Computed values

Q: What does r²SCAN give for a cadmium-on-gallium substitution in La5Ga2 (C2/c, No. 15) (on 1 of 8 sublattice sites)?
A: The substitution energy E_sub is 0.74 eV.

Q: What does TM give for a sulfur-on-tellurium substitution (site 1 of 3) in a sheet of Ta2Te3 (on 1 of 18 sublattice sites)?
A: The substitution energy E_sub is -0.97 eV.

Q: What does MACE-MPA-0 (machine-learned potential) give for Ti substituting for Lu in LuCuO2 (P63/mmc) (1 in 8)?
A: The substitution energy E_sub is 1.70 eV.

Task: estimate the PET-OMat-S (machine-learned potential) result for a cadmium-on-zinc substitution in Cu2ZnSiSe4 (copper zinc silicon selenide) (Pmn21, No. 31) (on 1 of 4 sublattice sites).
Answer: substitution energy E_sub 0.18 eV

Task: estimate the HSE result for a zinc-on-silver substitution (next to 9 Ag and 1 Sc) in ScAg5 (P4/mmm, No. 123) (on 1 of 20 sublattice sites) (remark: doubtful: it includes the strain energy of another functional's geometry).
Answer: substitution energy E_sub -0.17 eV

Task: estimate the r²SCAN result for a cadmium-on-zinc substitution in ZnMn3O7 (R-3, No. 148) (on 1 of 4 sublattice sites) (remark: not the ground state).
Answer: substitution energy E_sub 0.95 eV

Task: estimate the HSE result for a tungsten-on-chromium substitution (12-fold site) in Cr23C6 (Fm-3m, No. 225) (on 1 of 23 sublattice sites).
Answer: substitution energy E_sub -0.12 eV

Q: What does GGA-PBEsol give for a cadmium-on-indium substitution in Sc3Ru2In3 (P-62m, No. 189) (on 1 of 9 sublattice sites)?
A: The substitution energy E_sub is 0.31 eV.

Task: estimate the HSE result for an arsenic-on-silicon substitution in half-Heusler LiAlSi (on 1 of 16 sublattice sites) (remark: doubtful: it includes the strain energy of another functional's geometry).
Answer: substitution energy E_sub -0.44 eV

Q: What does r²SCAN give for an iridium-on-rhodium substitution in MgRh2 (Fd-3m, No. 227) (on 1 of 16 sublattice sites)?
A: The substitution energy E_sub is 0.05 eV.

Task: estimate the HSE result for Sn substituting for Ga (9-fold site) in CaAg6Ga4 (P-6m2) (1 in 12).
Answer: substitution energy E_sub 0.36 eV

Q: What does MACE-MPA-0 (machine-learned potential) give for a hafnium-on-zirconium substitution (site 1 of 2) in Zr3Ir2NiZn2Ga (Cm, No. 8) (on 1 of 9 sublattice sites)?
A: The substitution energy E_sub is -0.09 eV.

Task: estimate the HSE result for a potassium-on-hafnium substitution in HfWSi (Pnma, No. 62) (on 1 of 8 sublattice sites).
Answer: substitution energy E_sub 5.91 eV

Task: estimate the GGA-PBEsol result for Zn substituting for Al (8-fold site) in NbCo2Al3 (P4/mmm) (1 in 12).
Answer: substitution energy E_sub 1.04 eV

Task: estimate the HSE result for O substituting for N in W3Ni2N (P4132) (1 in 4).
Answer: substitution energy E_sub -0.23 eV

Task: estimate the GGA-PBEsol result for a lead-on-gallium substitution (site 2 of 3) in MnGa (R-3m, No. 166) (on 1 of 13 sublattice sites).
Answer: substitution energy E_sub 1.70 eV